Computed values

lead cadmium sulfide PbCdS₂ in R3̄m, #166
functional: GGA-PBEsol
calculated Eg^dir: 1.047 eV

SnPbI4 in P2/m
functional: LDA
calculated Eg^dir: 1.775 eV